Calculated properties

## monoclinic AlHf4Zn (space group C2/m)
r2SCAN results
single-crystal elastic constant C44: 64.9 GPa
single-crystal elastic constant C55: 90.9 GPa
single-crystal elastic constant C66: 114 GPa
single-crystal elastic constant C15: -44.9 GPa
single-crystal elastic constant C25: 8.6 GPa
single-crystal elastic constant C35: 35.5 GPa

## orthorhombic Ni5RhZr2 (space group Pbam)
r2SCAN results
D(EF): 0.50 per eV per atom

## K4AmF10 (space group C2/m)
r2SCAN results
cell volume per atom: 17.4 Å^3/atom

## orthorhombic ordered W0.5Mo0.5O3 (space group Amm2)
r2SCAN results
single-crystal elastic constant C44: 42.1 GPa
single-crystal elastic constant C55: 65.1 GPa
single-crystal elastic constant C66: 64.2 GPa